KLuTe2 (space group P63/mmc) by r²SCAN+rVV10 → E_form -1.55 eV/atom
MgMn2ReO6 (space group R3) by PBE+U → E_form -2.18 eV/atom
tetragonal SmZrSb (space group #139) by r2SCAN → E_form -0.95 eV/atom
monoclinic NiTiS3 (space group #12) by r2SCAN → E_form -1.07 eV/atom